First-principles data

With scalar-relativistic r2SCAN, we obtain for an isolated pair of neutral Cl and Cd atoms (lowest electronic state found) (remark: the basis may hold a barely bound electron too tightly) an excitation energy from the lowest to the next electron configuration found at 0.45 Å of 0.81 eV.
With LAK with a full core hole on r2SCAN geometries, we obtain for an O atom (neighbours Zn at 1.84 Å (which has 4 O), Ga at 1.88 Å (5 O), In at 2.14 Å (6 O); 2.32 Å from the defect) at an O vacancy (charge 0; the missing O was bonded to 1 In, 1 Ga and 2 Zn; nearest metals Ga at 1.6 Å, Zn at 1.9 Å, Zn at 2.5 Å, In at 2.5 Å and Ga at 3.5 Å) in amorphous InGaZnO4 (cooled at 3 K/ps) (remark: such values missed their lab check; a learned potential made the glass) a change in oxygen K-edge X-ray absorption onset energy from that of the same atom without the defect of -0.80 eV and a change in oxygen K-edge X-ray absorption centroid energy from that of the same atom without the defect of -0.40 eV.
With r2SCAN+rVV10, we obtain for the etch step (*N)2(*NH)Si(NH2) + HF(g) + HF(g) → (*N)(*NH)SiF(NH2) + *NH + HF(g) (HF breaking the Si-N back bond (to *N), with a second HF as the proton's relay) on amorphous Si₃N₄ slab bearing 4.3 NH₂ and 4.3 NH per square nanometer of surface (scission of the 1.81 Å bond at the Si with starting Si-N bonds of 1.71, 1.71, 1.81 and 1.85 Å, in-plane cell area 1.16 nm²) (remark: its edge-sharing tetrahedra may be unusually reactive; one patch of a glass that a learned potential made; one site of one small amorphous model; the surface is metastable, as it has a lower form) a ΔE_ZPE (separated reactants → separated products) of 0.17 eV.
With RPBE//rev-vdW-DF2, we obtain for the elementary step cyclo[CH(CH₂CH₃)CH₂CH₂CH₂CH₂]* → cyclo[C(CH₂CH₃)CH₂CH₂CH₂CH₂]* + H* on the Ru(101̄5) surface a transition-state level on the energy profile, with the gas-phase reactant as zero of 0.91 eV.
Calculations on a C dangling bond (backed by three Si) near the interface of nitrided SiO2 on 4H-SiC(11-20) (0.8 Å into the 4H-SiC from interface 1) with TASK (remark: one site in one model; shallow levels aren't counted) yield a stable charge state in the p-type limit (EF at the top of the 4H-SiC valence band) of 0.00 e and a stable charge state at the CBM of 4H-SiC of -1 e.
With DFT-PBEsol, we obtain for Mg at the coincidence boundary between Mo (001) and TiN (001) (one solute per 0.79 nm² of interface, lattice-matched at 8:9 surface cells with a 45° twist, mismatch strain of -0.7% and -0.7% taken up by TiN) (remark: the same calculation in r2SCAN missed its lab check; an idealized interface, with no sites tried inside the TiN) a Rice-Wang strengthening energy per solute atom (positive = strengthening, negative = embrittling), solute remaining on the Mo surface of -1.40 eV.
With r2SCAN+rVV10, we obtain for a vacancy of Se beside a vacancy of Se across the layer in free-standing monolayer SnSe (puckered) (remark: one charge is never the lowest in HSE06 (negative U); such values missed their lab check) a (+/0) defect level above the top of the valence band of 0.23 eV, a (+/0) defect level below the bottom of the conduction band of 1.15 eV and a (+1/0) transition level referenced to vacuum of -4.42 eV.
With optB88-vdW//rev-vdW-DF2, we obtain for the dissociation of adsorbed CHCHCHCHCC into adsorbed CCHCHCHCC and H on Mo(111) (remark: not checked against measurements) an energy of reaction with all species adsorbed separately of -0.57 eV.
With scalar-relativistic LDA, we obtain for the Ge + Lu system (two neutral atoms in free space) (lowest state found, impact parameter b = 0, vs. Ecm) (remark: not checked against measurements) a r_min at 1 eV of 1.889 Å, a r_min at 3 eV of 1.789 Å, a r_min at 10 eV of 1.601 Å, a r_min at 30 eV of 1.377 Å, a r_min at 100 eV of 1.116 Å and a r_min at 300 eV of 0.881 Å.
With a collision-limit estimate on CCSD(T)//PBE0-D3(BJ), we obtain for the gas-phase reaction NbMeF4 → NbF4 + Me (remark: not checked against measurements) an upper bound on log10(k∞/s⁻¹) at 200 °C of -7.5, an upper bound on log10(k∞/s⁻¹) at 300 °C of -3.0 and an upper bound on log10(k∞/s⁻¹) at 400 °C of 0.1.
With r2SCAN on r2SCAN+rVV10 geometries, we obtain for a C atom (in C5HF6O2, which has no bond to the surface; bonded to O and 2 C; one of 2 alike) of reacted hexafluoroacetylacetone (enol) (split into C5HF6O2 (with no bond to the surface) and H (on O)) on hydroxylated α-Al2O3(0001), with 15.3 bridging OH per nm² (coverage 0.73 per nm²) (remark: other products may be lower; less sure, as electrons probably drifted into a level that the hole pulls down) a Bader charge on C in the core-hole state, including the charge of the hole of -0.23 e and an adsorbate Bader electron gain in the core-hole state (overstates charge transfer) of 0.15.
With r2SCAN+rVV10, we obtain for the reaction Ru(tmm)(CO)3 → Ru(tmm)(CO)2* + CO* (Ru(tmm)(CO)3 = tricarbonyl(trimethylenemethane)ruthenium) at a full inhibitor layer of butylamine (bound by BuNH2 → C4H10N* + ½ H2; 5.6 per nm²) on pristine TiN(100) (A = 1.78 nm² per cell) (remark: not checked against measurements; from a constrained structure, not a true saddle; its electronic state is in doubt) a transition-state energy relative to the adsorbed state of 3.87 eV.
With transition-state theory on HSE06-D3(BJ)//r2SCAN+rVV10 (no better than guessing on published processes), we obtain for the initial uptake of bis(ethylcyclopentadienyl)ruthenium after the inhibitor (dimethylamino)trimethylsilane (100 Pa; a full layer wherever it stays) on amorphous WO3 with 4.1 OH per nm² (a model of tungsten's native oxide) versus methylated amorphous SiO2 (a model of SiOCH), with 2.8 Si-CH3 and 1.4 OH per nm² (P_prec = 10 Pa) (remark: r2SCAN+rVV10 missed its lab check on sticking probabilities; first steps on ideal surfaces, not a film's selectivity; one patch of a glass that a learned potential made; the slab may have a lower form; this approach missed its lab check on selectivity; uptake on oxidised W is rough) a log10 of the uptake rate on oxidised W over that on SiOCH at 150 °C of -15.5, a log10 of the uptake rate on oxidised W over that on SiOCH at 250 °C of -13.4 and a log10 of the uptake rate on oxidised W over that on SiOCH at 350 °C of -11.5.
Calculations on the Ti_Al-H_i pair in CuAl₂ (copper dialuminide) (space group I4/mcm) (θ phase structure, 96-site supercell, 3.49 Å apart, sharing no host neighbours, H beside 2 Al) with DFT-r2SCAN yield a relaxation volume difference ΔΩ_rel (pair minus sum of isolated defects) of 0.5 Å3, a maximum host-atom displacement of 0.36 Å, a Bader charge on Ti of 1.12 e, a d_min(Ti-Al) of 2.66 Å, a displacement of Ti from the ideal lattice site of 0.40 Å and a Bader charge on H of -0.92 e.
Calculations on a P–F defect pair (P_Si–Fᵢ) in α-quartz silicon dioxide (space group P3₂21) (charge +1, spin 1/2, about C1 symmetry, nucleus: Si with 4 O at 1.62 to 1.88 Å and 1 F at 1.64 Å, 1.88 Å from the atom with the most spin) with DFT-HSE06 (remark: HSE06, which gave the structure, may spread the hole too far; the isotropic part lacks core polarization) yield a ²⁹Si principal hyperfine coupling constant (smallest in magnitude) of 13.9 MHz, an intermediate-magnitude principal value of the ²⁹Si hyperfine tensor of 14.9 MHz and a largest-magnitude principal component of A(²⁹Si) of 15.5 MHz.
Calculations on the process e⁻ + Ba(OH)₂ → Ba(OH)⁻ + OH (DEA, gas phase) with CCSD(T)//ωB97X-D3(BJ) (remark: not checked against measurements) yield an Eth (thermochemical, 0 K) of 3.77 eV.
Calculations on the model's 36 Ti atoms bonded to six N in the electrode in a stack of MIM structure with a monoclinic HfO₂(010) dielectric, TiN(001) electrodes and 7.5 × 10¹⁴ cm⁻² of excess O with PBEsol on r2SCAN geometries (remark: atoms' shifts narrowly missed their lab check; one small model of the interface) yield a mean initial-state Ti 2p BE shift vs. the mean BE inside the electrode of 0.09 eV, a min. initial-state Ti 2p BE shift vs. the mean BE inside the electrode of -0.07 eV and an upper end of the range of initial-state Ti 2p XPS shifts relative to the mean line within the electrode of 0.27 eV.
With r2SCAN+rVV10, we obtain for the reaction P-O + H2 → P-H + H-O of one molecule with one P-O bond in amorphous Si₂₈B₆P₄O₇₅ (BPSG, 3 B : 2 P : 14 Si) (at one 1.56 Å bond picked as typical, with the attacked P bonded to 4 O, and the leaving O to 1 P and 1 Si at an angle of 143° to the bond, before the molecule comes) (remark: the glass is a bond-switching model) a net atomic charge on the attacked P (Bader) of 3.77 e and a leaving O Bader charge of -1.62 e.
Calculations on the gas-phase reaction AuMe3(vtms) → AuMe3 + SiMe3(vinyl) (vtms: vinyltrimethylsilane) with a collision-limit estimate on PBE0-D3(BJ) (remark: not checked against measurements) yield an upper bound on log10(k∞/s⁻¹) at 200 °C of 10.5 and an upper bound on log10(k∞/s⁻¹) at 300 °C of 12.1.
With rev-vdW-DF2, we obtain for the reaction Rh(CH₂CHCH₂)* + H* → Rh* + CH₃CHCH₂* on Al/Rh-terminated RhAl(110) (remark: the saddle is only one stage's, and another may be higher; DFT didn't follow the whole path) a Rh-C bond length in the transition state (breaking bond) of 2.45 Å, a C···H distance in the TS geometry (bond making) of 1.11 Å, a magnitude of the imaginary vibrational wavenumber at the saddle point, slab kept rigid of 103 cm^-1, a q_ads(TS), net Bader charge of -1.01 e and a ZPE difference between transition state and initial state of 0.08 eV.
Calculations on V₆C₅ (space group P3₁12) with RPBE//rev-vdW-DF2 (remark: not checked against measurements) yield a ΔfH at T = 298 K within the harmonic approximation of -0.568 eV atom⁻¹.
With r2SCAN-D4/SMD//B3LYP-D4, we obtain for HF attack on a B(OH)₂-NHSiH₃ cluster representing SiBN with B–N bond rupture in aqueous medium (associative attack at 1 molar etchant, with 3 more water molecules included explicitly) (remark: this method missed its lab check) an effective activation Gibbs energy at 25 °C (maximum rise above the lowest preceding minimum, reactants included) of 66.4 kJ mol⁻¹ and a log10 of the Eyring rate constant per bond (s⁻¹) at 25 °C and 1 M etchant of 1.2.
Calculations on the reaction Ge-S + HF → Ge-F + H-S of one molecule with one Ge-S bond in GeS₂ glass (one bond selected for low ETS, r = 2.35 Å, CN(attacked Ge) = 2 S, CN(leaving S) = 2 Ge, θ(Ge–S–Ge) = 83°) with r2SCAN+rVV10 (remark: a learned potential made the glass) yield a zero-point correction ΔE_ZPE for the intact molecule adjacent to the bond before reaction (vs. isolated molecule and pristine glass) of 0.05 eV.
Calculations on N on O's site in Si2N2O (space group Cmc21) (in its lowest form at each charge) with DD-r2SCAN (remark: not checked against measurements) yield a trace of the relaxation volume tensor for q = +1, EF at the VBM of 2.3 Å3 and a defect relaxation volume in charge state +1 at EF = E_CBM of 12.4 Å3.
With r2SCAN on HSE06 geometries, we obtain for a vacancy–vacancy defect pair (V_C–V_C) in cubic diamond (carbon) (charge +1, spin 1/2, about Cs symmetry, nucleus: C with 4 C at 1.54 to 1.57 Å, 2.44 Å from the atom with the most spin, mean of 2 alike) (remark: may be spin-contaminated) a N↑ − N↓ in the atom's Voronoi cell of 0.022 electrons.
With r2SCAN ΔSCF on HSE06 geometries, we obtain for a Si atom (bonded to 4 O at 1.61 to 1.63 Å; 2.4 Å into the amorphous SiO2 from the Si/SiO2 interface at the channel's lower face) in a stack of HfO₂ on Si(110) with an interfacial SiO₂ layer (remark: atoms' shifts narrowly missed their lab check; one small model of the interface; the frozen core made Si's shifts 12% too large in test molecules; includes this model's interface dipole) a core-level shift (CLS) of Si 2p from its mean binding energy at interior sites of the silicon layer of 3.32 eV.
With rev-vdW-DF2, we obtain for SiCl₂SiCl₃* dissociation to SiCl₃* + SiCl₂* on TaSi₂(101̄2)-Si (remark: not checked against measurements) an energy of reaction with all species adsorbed separately of -0.32 eV.
Calculations on the reaction Al(CH3CH(CH2)CH3)2(CH2CHCH2)* → Al(CH3CH(CH2)CH3)(CH2CHCH2)* + CH3CH(CH2)CH3* on Al/Ni-terminated NiAl(110) with RPBE//rev-vdW-DF2 (remark: the barrier may be far too high, as the path may not begin at the reactant's lowest pose) yield a transition-state level on the energy profile, with the gas-phase reactant as zero of 0.77 eV.
Calculations on an Au interstitial in monoclinic hafnia (charge +2, spin 1/2, about Ci symmetry, nucleus: Au with 4 O at 2.09 to 2.10 Å and 2 Hf at 2.61 Å, part of the defect and with the most spin) with DFT-HSE06 (remark: this charge is never the stable one) yield a N↑ − N↓ in the atom's Voronoi cell of 0.451 electrons, a spin-up minus spin-down s occupation in the atom's PAW sphere of -0.023 electrons, an atomic p spin population ρp (PAW sphere) of -0.017 electrons and a Nd↑ − Nd↓ in the atom's PAW sphere of 0.481 electrons.
Calculations on RhCl adsorbed on Rh(111) precovered with 4.0 CO per nm² (1.01 nm² cell) with r2SCAN+rVV10//rev-vdW-DF2 (remark: the same calculation in rev-vdW-DF2 missed its lab check on clean surfaces; the slab's lower magnetic state isn't used) yield a formation energy (reference species: Rh(s), HCl(g), H₂(g)) of -0.12 eV and a ΔE_ads relative to the clean surface (positive = weaker adsorption) of -0.23 eV.
With DFT-r2SCAN, we obtain for tetragonal (P42/nmc) HfO₂ doped with 12.5 at.% Ce (cation basis) (epitaxial constraint: polar phase (111), biaxial strain 0%, orientation of lowest energy for this phase, 1 SQS, Hf₂₈Ce₄O₆₄) (remark: not checked against measurements; the tetragonal cell is distorted, and is tetragonal only on average) a one third of the trace of the optical dielectric tensor of 5.06.
With r2SCAN + defect scattering theory, we obtain for interstitial Cl in RhSi (space group Pnma) (remark: not checked against measurements; only the initial slope, as a whole at.% may add far less; a host atom left its site as it relaxed; may depend on the cell's size) a direction-averaged residual resistivity per atomic percent in the dilute limit of 298 μΩ cm per at.%, a dilute-limit defect resistivity per at.% for current along a of 637 μΩ cm per at.%, a b-axis residual resistivity per atomic percent in the dilute limit of 79.5 μΩ cm per at.% and a dilute-limit defect resistivity per at.% for current along c of 177 μΩ cm per at.%.